Simulation summary

[transition-state theory on HSE06-D3(BJ)//r²SCAN+rVV10] amorphous Si3N4 with 4.3 NH2 and 4.3 NH per nm², reaction N-[C3H7Cl2Si]* + MoCl5 → N-MoCl4* + [C3H7Cl2Si]Cl at a full inhibitor layer of trichloro(propyl)silane (bound by Si(nPr)Cl3 + H* → SiC3H7Cl2* + HCl; 2.6 per nm²), 1.16 nm² cell, gas at 10 Pa (remark: not checked against measurements; from a constrained structure, not a true saddle; its edge-sharing tetrahedra may be unusually reactive; its electronic state is in doubt; one patch of a glass that a learned potential made; the final products' energy is unknown; the slab has a lower form; with estimated vibrations): log10 of the net rate per site in s⁻¹, ignoring competing reactions (250 °C) = -29.6, log10 of the net rate per site in s⁻¹, ignoring competing reactions (400 °C) = -23.5, log10 of the net rate per site in s⁻¹, ignoring competing reactions (550 °C) = -19.5
[ωB97M-V//PBE0-D3(BJ)] gas-phase reaction BH2OH → BHOH + H (remark: not checked against measurements): reaction enthalpy at 298 K = 438.4 kJ/mol
[ωB97M-V//PBE0-D3(BJ)] gaseous W(CO)5(NCMe), NCMe: acetonitrile: ground-state spin multiplicity = 1
[harmonic transition-state theory on RPBE//rev-vdW-DF2] SiF₃CH₃(a) → SiF₂CH₃(a) + F(a) on the (110) face of CsCl-prototype RuSi terminated by both Ru and Si (remark: the reactant is unbound in this method, so this means little): log10 of the forward rate constant in s⁻¹ (200 °C) = -4.3, log10 of the forward rate constant in s⁻¹ (300 °C) = -1.5, log10 of the forward rate constant in s⁻¹ (400 °C) = 0.5